Computed values

## gaseous Hf(GeH3)(NMe2)3, name: tris(dimethylamido)(germyl)hafnium
B2GP-PLYP-D3(BJ)//ωB97X-D3(BJ) results
remark: not checked against measurements; the ion is at best metastable; a dipole-bound anion wouldn't show in this basis
electron affinity E(optimized neutral) − E(optimized anion): -0.30 eV

## gaseous BCl(NiPr2), name: chloro(diisopropylamido)boron
ωB97M-V//ωB97X-D3(BJ) results
remark: not checked against measurements
electron affinity E(optimized neutral) − E(optimized anion): 0.60 eV

## gaseous MnCp(C2Me2)(CO), name: (2-butyne)(carbonyl)(cyclopentadienyl)manganese
ωB97M-V//ωB97X-D3(BJ) results
remark: not checked against measurements; a ground state's spin is unsure; spin-contaminated
electron affinity E(optimized neutral) − E(optimized anion): 0.67 eV
VDE of the anion: 1.43 eV

## gaseous Cr(CO)4(NCMe), name: (acetonitrile)tetracarbonylchromium
r²SCAN-D4//ωB97X-D3(BJ) results
remark: not checked against measurements; the ion may have a lower form
AEA (anion rearranges): 1.59 eV

## gaseous Nb(SH)3, name: tris(sulfanyl)niobium
CCSD(T)//ωB97X-D3(BJ) results
remark: not checked against measurements; the neutral has a lower form; this method's vertical and adiabatic electronic energies are in an impossible order, so at least one is poor
AEA (anion rearranges): 3.32 eV

## gaseous TaOCl, name: chlorooxotantalum
CCSD(T)//ωB97X-D3(BJ) results
remark: not checked against measurements; a ground state's spin is unsure; lacks the spin-orbit correction; lacks much of the ion's spin-orbit lowering
electron affinity E(optimized neutral) − E(optimized anion): 1.81 eV

## gaseous MnCp(CO)(NCMe), name: (acetonitrile)(carbonyl)(cyclopentadienyl)manganese
ωB97M-V//ωB97X-D3(BJ) results
remark: not checked against measurements; a ground state's spin is unsure; the ion may have a lower form; spin-contaminated
AEA (anion rearranges): 0.92 eV

## gaseous AuO, name: gold monoxide
r²SCAN-D4//ωB97X-D3(BJ) results
electron affinity E(optimized neutral) − E(optimized anion): 2.30 eV

## gaseous Y(NH2)(OiPr), name: amido(isopropoxo)yttrium
ωB97M-V//ωB97X-D3(BJ) results
remark: not checked against measurements
electron affinity E(optimized neutral) − E(optimized anion): 0.79 eV

## gaseous Fe(acac)2, name: bis(acetylacetonato)iron
PBE0-D3(BJ)//ωB97X-D3(BJ) results
electron affinity E(optimized neutral) − E(optimized anion): 0.16 eV

## gaseous Fe(CO)5, name: pentacarbonyliron
B2GP-PLYP-D3(BJ)//ωB97X-D3(BJ) results
remark: not checked against measurements; the double hybrid and the other functionals disagree; spin-contaminated
adiabatic electron affinity (anion is a weakly bound complex of fragments): -1.18 eV

## gaseous Zr(OMe)2(OSiMe3), name: dimethoxo(trimethylsiloxo)zirconium
ωB97M-V//ωB97X-D3(BJ) results
remark: not checked against measurements
electron affinity E(optimized neutral) − E(optimized anion): 0.38 eV

## gaseous Co(CO)(NCMe), name: (acetonitrile)(carbonyl)cobalt
ωB97M-V//ωB97X-D3(BJ) results
remark: not checked against measurements; a ground state's spin is unsure; spin-contaminated
AEA (anion rearranges): 0.51 eV

## gaseous Rh(NH3), name: amminerhodium
ωB97M-V//ωB97X-D3(BJ) results
remark: not checked against measurements
adiabatic electron affinity (anion is a weakly bound complex of fragments): 0.18 eV
anion vertical detachment energy (anion consists of loosely bound fragments): 1.18 eV

## gaseous TiH4, name: titanium tetrahydride
CCSD(T)//ωB97X-D3(BJ) results
electron affinity E(optimized neutral) − E(optimized anion): 1.69 eV

## gaseous CoCl2(AsH3), name: (arsine)dichlorocobalt
B2GP-PLYP-D3(BJ)//ωB97X-D3(BJ) results
remark: not checked against measurements; another form is lower in this method
adiabatic electron affinity (anion is a weakly bound complex of fragments): 2.32 eV
anion vertical detachment energy (anion consists of loosely bound fragments): 2.93 eV